DFT results

PBEsol predicts that a (101) film of NbRh (about 11 Å thick, with Ta for the outermost Nb) has an electron work function of 4.56 eV.